First-principles data

Q: What does GW (G0W0 from LDA) give for KLiH2S2 (P-4m2) (at 12 GPa)?
A: The calculated direct band gap is 3.907 eV.